| Formula | Symmetry | Theory | ρ [g/cm³] | Mean nearest-neighbour (NN) spacing [angstrom] | Lattice parameter a [angstrom] | Lattice constant c [angstrom] | Average distance from the Rb site to its 6 nearest neighbors [angstrom] |
|---|---|---|---|---|---|---|---|
| Rb$_2$BrI | R$\bar{3}$m, #166 | HSE06 | 3.346 | 3.568 | 5.090 | 25.06 | 3.607 |